PBEsol run on Σ7(321)[-111] symmetric tilt GB of CsCl-type RuAl with S replacing Ru, 1.0 solute atoms per nm² (remark: not checked against measurements) finished: segregation energy at the most favourable site relative to the corresponding bulk RuAl site, negative if bound = -1.45 eV